First-principles data

According to HSE06+D3, W3Se3S2Te in Cm has an excess enthalpy over a mechanical mixture of Cm W3S5Te and Cm W3Se5Te of 5.828 meV/atom.
According to optB88-vdW, Mn2CoAl in F-43m, cubic (remark: doubtful) has a maximum atom-resolved spin moment of 2.439 μ_B.